PBE0 run on Al2SbAs (P-4m2), 2 + 2 superlattice finished: theoretical energy band gap = 2.5 eV
r2SCAN run on monoclinic Li2ZnScInSe4S (#8) finished: theoretical energy band gap = 2.4 eV